MACE-MPA-0 (machine-learned potential) gives Ga2BiSbO8 in Cmmm a volume of 12 Å³ per atom.
GGA-PBEsol predicts that Fe5NiGa2 in I4/mmm (-2% biaxial strain in the (100) plane) has a volume of 11 Å³ per atom.